First-principles data

Ge (P-3m1, trigonal), Be substitutional (BeGe), 1 in 36; DFT-r2SCAN (remark: doubtful); substitution energy 0.88 eV
HfSn2S2Se4 (P3m1, trigonal), Cl at the S position (ClS) (next to 3 Hf), 1 in 8; rVV10; substitution energy -0.06 eV
Sc3AuIn2 (P4/mmm, tetragonal), Sn at the In position (SnIn), 1 in 8; DFT-PBEsol; substitution energy -0.32 eV
ScNi6Ge4 (P-6m2, hexagonal), Bi at the Ge position (BiGe) (9-fold site), 1 in 12; DFT-r2SCAN; substitution energy 2.43 eV
ordered Ta5Ge2.5Si0.5 (F222, orthorhombic), Zr at the Ta position (ZrTa) (4-fold site), 1 in 20; DFT-r2SCAN; substitution energy -0.29 eV
ScPdNiSi3 (C2/m, monoclinic), Pt at the Pd position (PtPd), 1 in 8; MACE-MPA-0 (machine-learned potential); substitution energy -0.43 eV
orthorhombic SiS2, Ru at the Si position (RuSi), 1 in 16; DFT-HSE06 (remark: doubtful: it includes the strain energy of another functional's geometry); substitution energy 2.69 eV
CuZrP2 (P4/nmm, tetragonal), Co at the Cu position (CoCu), 1 in 8; DFT-HSE06; substitution energy 0.02 eV
GdAgCu4 (F-43m, cubic), Mn at the Cu position (MnCu), 1 in 16; DFT-HSE06; substitution energy 0.27 eV
MgGa2SnAs4 (I-42m, tetragonal), Al at the Ga position (AlGa), 1 in 8; PET-OMat-S (machine-learned potential); substitution energy -0.31 eV
Sc5Sb3S (P-31m), Cl substituting for S, 1 in 6; DFT-PBEsol; substitution energy 0.82 eV
V5RuSi2 (P-4m2, tetragonal), Ge at the Si position (Ge(Si)), 1 in 8; AM05 (remark: doubtful: it includes the strain energy of another functional's geometry); substitution energy 0.75 eV
Ga2Al4P5As (Cm, monoclinic), Sn at the Al position (SnAl) (site 3 of 4), 1 in 12; PET-MAD-S 1.6 (machine-learned potential); substitution energy 1.46 eV
Au7Zn (Fm-3m, cubic), Ga at the Zn position (GaZn), 1 in 4; DFT-PBEsol; substitution energy 0.10 eV
PdAl (P213, cubic), Zr at the Pd position (ZrPd), 1 in 16; DFT-r2SCAN (remark: doubtful); substitution energy 2.37 eV
MgTe (F-43m), Si substituting for Te, 1 in 16; PET-OMat-S (machine-learned potential); substitution energy 4.05 eV